DFT results

| Formula | Space group | System | Theory | Remark | Result |
|---|---|---|---|---|---|
| Hf2CuAl3 | R-3m | Zn substituting for Al, 1 in 12 | PBE | - | substitution energy 0.52 eV |
| Cu3AgIn3Sn | Pmm2 | - | PET-OMat-S (machine-learned potential) | - | shear modulus (Hill average) 20.54 GPa; Young's modulus (Hill average) 55.59 GPa; highest zone-centre vibration of the computed cell 178.8 cm⁻¹; energy of mixing from Cu4In3Sn and Ag4In3Sn in the Pmm2 structure 19.52 meV/atom; Poisson's ratio (Hill average) 0.353; longitudinal speed of sound in a polycrystal 3.322 km/s |
| Li₂RhGa | F-43m | - | PBE | - | density of states within about 0.4 eV of the Fermi level 0.330 states/eV per atom |
| MgCd2PAs | P3m1 | (11-20) surface, 6.3 Å film | PET-OMat-S (machine-learned potential) | - | surface energy 0.52 J/m² |
| TiNiGe₂ (010) surface | Pmn2₁ | 11.5 Å thick film | r2SCAN | - | work function 4.04 eV |
| MgCdSeS | Cm | - | PBEsol | - | static permittivity 8.5 |
| Ca₂SbCl | P3m1 | - | HSE06@PBE | - | theoretical band gap 1.90 eV |
| Ge3Si5 | Amm2 | under +1% of biaxial strain in the (100) plane ({110} on the underlying cubic axes) | PBEsol | - | lattice constant a 3.885 Å; lattice constant b 7.875 Å; lattice constant c 11.12 Å |
| TaMoS₄ | P-6m2 | point defect Te_S (next to 3 Ta), sublattice concentration 1/16 | rev-vdW-DF2 | - | lattice constant a 3.256 Å; lattice constant c 12.61 Å; mean distance from the doped site to its 3 nearest neighbours 2.795 Å; change in volume per atom 3.477 % |
| LiCuS (11-20) surface | P6₃/mmc | 5.8 Å thick film | r2SCAN+D3(BJ) | - | ionization potential 5.37 eV |
| InAl2P3 | - | (010) film, about 12 Å thick ({110} on the underlying cubic axes) | HSE06@PBE | - | theoretical smallest direct gap 2.474 eV |
| Li₇TaO₆ | R3 | point defect Ni_Li (site 3 of 3), dopant: Ni, 14.3% | SCAN | doubtful | theoretical widest gap near the Fermi level 2.199 eV |
| Sb | - | (0001) film, about 15 Å thick, with As for the outermost Sb | LDA | - | density of states within about 0.2 eV of the Fermi level 0.161 states/eV per atom |
| Zn₄SSeTe₂ | Amm2 | - | PET-OMat-S (machine-learned potential) | - | energy of formation -0.58 eV per atom |
| Hf3C2N | Immm | (010) surface, 9.1 Å film | PBEsol | - | density of states within about 0.2 eV of the Fermi level 0.155 states/eV per atom |
| In2GaTe4 | P3m1 | sheet, 2 layers | LDA | - | cleavage energy 0.28 J/m² |